Calculated properties

- a-In-Ga-O (cation ratio In:Ga = 1:5), Ga atom (bonded to 5 O; 3.06 Å from the defect) at an O vacancy holding one H (charge +1; as H on metal; the missing O was bonded to 1 In and 2 Ga; nearest metals Ga at 2.0 Å, In at 2.1 Å, Ga at 3.0 Å, Ga at 3.1 Å and Ga at 3.6 Å): r2SCAN (remark: not checked against measurements; a learned potential made the glass; without the cell's charged background, about 0.2 eV higher per unit of positive charge; with the core hole its sign may differ) initial-state Ga 1s binding-energy shift (relative to its element's mean in the defect-free film) 0.08 eV, initial-state Ga 1s binding-energy shift (relative to the same atom without the defect) -0.01 eV
- amorphous InGaZnO_x (In/Ga/Zn molar ratio 2/1/3), O atom (bonded to 4 In; 3.23 Å from the defect) at an O vacancy (charge +2; the missing O was bonded to 3 In and 1 Ga; nearest metals In at 2.2 Å, In at 2.3 Å, In at 2.5 Å, Ga at 2.6 Å and Ga at 3.1 Å): LAK on r²SCAN geometries (remark: such values missed their lab check; a learned potential made the glass; the sign means little, as η is near 1) quadrupole coupling C_Q of ¹⁷O 2.78 MHz
- amorphous In-Ga-Zn oxide (In:Ga:Zn = 1:4:1), In atom (bonded to 5 O; 3.10 Å from the defect) at interstitial H (charge -1; as H on metal; nearest metals Ga at 1.7 Å, Ga at 1.8 Å, Ga at 2.6 Å, Zn at 2.7 Å and In at 3.1 Å): HSE06 on r²SCAN geometries (remark: such values missed their lab check, which had only other elements; a learned potential made the glass; usually not the lowest form at this charge) quadrupole coupling C_Q of ¹¹⁵In 324 MHz
- rhodium interstitial in amorphous La2Si2O7, +2 charge state, Fermi level at the middle of the gap, averaged over supercells using the most stable site in each: DD-PBE0 on r²SCAN geometries (remark: not checked against measurements; a learned potential made the glass; the glass settled further in some cells) solution energy (against a free Rh atom) -2.57 eV
- α-quartz silica [P3_221], P_{Si}–V_{Si}, μ_tot(q = 0) = 1 μB, μ_tot(q = -1) = 0 μB, q = -1 in a metastable atomic configuration: r2SCAN mass-weighted displacement ΔQ between the charge states (0/-1) 11.99 amu^½ Å, largest displacement of an atom between the charge states (0/-1) 1.71 Å
- SnSSe (Se-Sn-S from the bottom) on ZrSe2 bilayer sliding from AbC AbC to AbC BcA stacking, stacking written from the bottom layer up, anion sites capitalized, lattice mismatch fully accommodated by strain: LDA (remark: not checked against measurements; rough, as the gap is nearly or fully closed; the LDA lacks long-range dispersion) interlayer binding energy (in AbC AbC stacking) 14.06 meV/Å²
- GaN (gallium nitride), Al_{Ga}–Ca_{Ga}, net charge -1 e: r2SCAN Bader charge of N (one atom 1.2 Å from the defect's centre) -1.88 e, Bader charge of N (one atom 2.4 Å from the defect's centre) -1.81 e, Bader charge of N (one atom 2.5 Å from the defect's centre) -1.80 e, Bader charge of Ga (one atom 2.7 Å from the defect's centre) 1.60 e, Bader charge of N (mean over 2 atoms 2.8 Å from the defect's centre) -1.67 e, Bader charge of Ga (one atom 2.8 Å from the defect's centre) 1.60 e
- unfunctionalized RuAl(110), ordered monolayer of the carboxylic acid C13H23F3O2 (R-COOH → RCOO* + ½ H2, R = 12,12,12-trifluorododecyl), grafting density 3.99 molecules/nm², 1 per simulation cell: rev-vdW-DF2 (remark: this kind of calculation missed its lab check; r2SCAN+rVV10's magnetism here may be an artefact) monolayer thickness (from the uncoated surface's top atom to the molecules', not counting H) 15.6 Å
- a-In-Zn-O (cation ratio In:Zn = 2:1), O atom (bonded to 3 In; 2.09 Å from the defect) at interstitial H (charge -1; as a hydroxyl; nearest metals In at 2.4 Å, In at 2.7 Å, In at 2.7 Å, In at 3.3 Å and In at 3.4 Å): LAK on r²SCAN geometries (remark: such values missed their lab check; a learned potential made the glass; it may ionize in a larger cell; metals trap two of the electrons, and in HSE06 such forms are almost never as stable as charge +1) quadrupole coupling C_Q of ¹⁷O 4.30 MHz
- amorphous InGaZnO_x (In/Ga/Zn molar ratio 2/3/1), O atom (bonded to 2 Ga and 1 Zn at 1.82 to 1.99 Å), no defects, quench #5: LAK on r²SCAN geometries (remark: such values missed their lab check; a learned potential made the glass) quadrupole coupling C_Q of ¹⁷O 5.16 MHz
- gas-phase conversion of AlH2F to AlH3 via protonolysis by H2 with release of HF: ωB97X-D3(BJ) Al-H distance (new bond in the first product) 1.59 Å, Al-H Mayer bond order (new bond in the first product) 0.95, Hirshfeld charge on the Al in the first product 0.49 e, H-F distance (new bond in the second product) 0.93 Å, H-F Mayer bond order (new bond in the second product) 0.97
- RuSi [Pm-3m], Nb on Si's site: PBEsol on r²SCAN geometries (remark: not checked against measurements; may not be converged with the cell's size) solution energy (against bulk Nb and bulk Si) 1.30 eV
- gaseous SiMe3(OAc), name: (acetato)trimethylsilane: G0W0@ωB97X-D3(BJ)//ωB97X-D3(BJ) (remark: not checked against measurements) binding energy of occupied level 17 (counted from the highest, with levels of like energy grouped) 22.2 eV, binding energy of occupied level 18 (counted from the highest, with levels of like energy grouped) 23.2 eV, binding energy of occupied level 19 (counted from the highest, with levels of like energy grouped) 24.2 eV, binding energy of occupied level 20 (counted from the highest, with levels of like energy grouped) 30.8 eV, binding energy of occupied level 21 (counted from the highest, with levels of like energy grouped) 33.3 eV
- amorphous In-Ga-Zn oxide (In:Ga:Zn = 1:1:2), Ga atom (neighbours O at 1.82, 1.85 and 1.86 Å; nearest metal Ga at 3.04 Å; 1.89 Å from the defect) with the most spin in its sphere at an O vacancy with one H 2.2 Å away (charge 0; as H on metal; the missing O was bonded to 2 Ga and 1 Zn; the metals nearest to the vacant site are Ga at 1.9 Å, Zn at 2.5 Å, Ga at 2.7 Å, Zn at 3.1 Å and Zn at 3.2 Å): LAK on r²SCAN geometries (remark: a learned potential made the glass; this form is never the stable one in HSE06) net s spin on the atom (in its PAW sphere) 0.109 electrons, net p spin on the atom (in its PAW sphere) 0.111 electrons, net d spin on the atom (in its PAW sphere) 0.003 electrons
- TaN (tantalum nitride) [P-6m2], Os_{N} center: r2SCAN Bader charge of Os -1.22 e, magnetic moment of Os 0 μB, relaxation volume 18.8 Å³, shortest Os-Ta distance 2.32 Å, shortest Os-N distance 2.67 Å
- monoclinic zirconium dioxide, Sc_{Zr}–V_{O}, charge 0, spin 1/2, on the O site with 3 Zr at a mean 2.09 Å, about C1 symmetry, nucleus: Sc with 6 O at 2.06 to 2.22 Å, part of the defect, 4.16 Å from the atom with the most spin: r²SCAN on HSE06 geometries net spin on the atom (in its Voronoi cell) 0.125 electrons
- cubic yttria [Ia-3], Ge_{Y}–H_{i}, charge -1, spin 1/2, on the Y site with 6 O at a mean 2.28 Å, about C1 symmetry, nucleus: O with 3 Y at 2.17 to 2.24 Å, 3.18 Å from the atom with the most spin: HSE06 (remark: this charge is never the stable one) net p spin on the atom (in its PAW sphere) 0.013 electrons
- cubic scandia, Al_{Sc} center, C1 defect of charge -1, with weakly broken S6 symmetry: HSE06 at r²SCAN's lattice mean distance from Al to 5 O neighbours (for the defect's Al) 1.962 Å
- CoCp2 adsorbed on bare monoclinic HfO2(001), non-dissociative adsorption, θ = 0.95 nm⁻²: HSE06-D3//r²SCAN+rVV10 (remark: not checked against measurements; partly dissociated, with a bond stretched by over 18%; the surface is metastable, as it has a lower form; a bond of the surface opens) adsorption energy (negative if bound) -1.31 eV
- rutile titanium dioxide [P4_2/mnm], Hg_{Ti} center, total magnetic moment 0 μB for q = +2 and 1 μB for q = +1: r2SCAN (remark: one charge is never the lowest (negative U); depends on the cell's size; the host also self-traps holes; such energies were too low in their lab check) vertical photoionization energy (hole release from charge +2) 1.28 eV
- tetragonal SrTiO3 [I4/mcm], Mo on Ti's site, net spin 0 μB at charge +2 and 1 μB at charge +1: r2SCAN (remark: depends on the cell's size; may include a distortion of the host itself; such barriers missed their lab check, and real ones can be far lower) classical capture barrier from the configuration-coordinate curves (hole capture at charge +1) 0.46 eV
- isolated Na atom on H–Si(111) with one H bonded to every outermost Si atom: PBEsol (remark: the same calculation in r2SCAN+rVV10 missed its lab check on barriers) hopping diffusion barrier in the easiest direction 0.168 eV
- bare Rh(111), ordered monolayer of C6H6O (R-OH → RO* + ½ H2, R = phenyl), 3.22 molecules per nm², 1 per cell: r²SCAN+rVV10 on rev-vdW-DF2 geometries (remark: this kind of calculation missed its lab check; such changes were mostly too negative) change in work function on coating -1.16 eV
- amorphous HfAl2O5 network, one Kr atom, at one cell's bottleneck, in a ring of 4 Al, 2 Hf and 6 O atoms, centred 1.54 Å from the nearest atom of the undisturbed glass, closest contact Kr to O 2.54 Å: PBE0-D3(BJ) on r²SCAN+rVV10 geometries (remark: not checked against measurements; a learned potential made the glass; bonds of the glass change; a lower path may be missing) barrier to permeation (highest point of the easiest path through the glass, relative to the free gas) 5.53 eV, barrier to diffusion (highest point of the easiest path through the glass, relative to the lowest site) 4.08 eV
- α-aluminum oxide, Ge_{Al}–Zr_{Al}, charge state +1, total spin 1/2, approximate point group C3: DD-PBE0 on HSE06 geometries (remark: this charge is never the stable one) net spin on all the Al atoms 0.01 electrons, net spin on all the Ge atoms 0.39 electrons, net spin on all the O atoms 0.55 electrons, net spin on all the Zr atoms 0.05 electrons
- lithium interstitial in amorphous TaC, inserted into the largest voids, then relaxed, average over sites: RPBE on r²SCAN geometries (remark: not checked against measurements; a learned potential made the glass; the glass settled further at some sites; an estimate, as the glass settled further at some sites) solution energy (against bulk Li) -0.87 eV
- the gas-phase dissociative ionization e⁻ + CoCp(py) → CoCp⁺ + pyridine + 2 e⁻, py: pyridine: B2GP-PLYP-D3(BJ)//ωB97X-D3(BJ) (remark: not checked against measurements) thermochemical threshold energy at 0 K 8.64 eV
- isolated Ni(ads) on biaxially strained Ru(0001) (ε = −1.5%, compressive): RPBE (remark: the same calculation in r2SCAN+rVV10 missed its lab check on metal adatoms) adsorption energy from the free atom (negative if bound) -3.567 eV
- the gas-phase dissociative ionization e⁻ + Sn(hmds)(OH) → Sn(hmds)⁺ + OH + 2 e⁻, hmds: bis(trimethylsilyl)amido: ωB97M-V//ωB97X-D3(BJ) (remark: not checked against measurements) thermochemical threshold energy at 0 K 9.73 eV
- a-Ga-Zn-O (cation ratio Ga:Zn = 2:1), O atom (of a hydroxyl; neighbours Ga at 1.88 Å (which has 4 O), Ga at 1.93 Å (5 O); H at 0.973 Å; 0.97 Å from the defect) at interstitial H (charge +1; as a hydroxyl; nearest metals Ga at 2.5 Å, Ga at 2.6 Å, Ga at 2.7 Å, Zn at 2.9 Å and Ga at 2.9 Å): r²SCAN with half a core hole (remark: such values missed their lab check; a learned potential made the glass; includes a lasting rearrangement of the glass) shift of the onset of the O K-edge absorption (relative to the same atom without the defect) 1.46 eV, shift of the centroid of the O K-edge absorption (relative to the same atom without the defect) 1.04 eV
- the reaction W(CO)6(g) + 6 CH3OH(g) → W(s) + 12 HCHO(g): CCSD(T) with measured sublimation enthalpies reaction enthalpy at 298 K 8.61 eV
- the reaction SiH2F2* → SiHF2* + H* on Si-terminated ZrSi2(021) (axes c < a < b): harmonic transition-state theory on RPBE//rev-vdW-DF2 (remark: DFT didn't follow the whole path; the reactant is unbound in this method, so this means little) log10 of the forward rate constant in s⁻¹ (200 °C) 9.2, log10 of the forward rate constant in s⁻¹ (300 °C) 9.7, log10 of the forward rate constant in s⁻¹ (400 °C) 10.0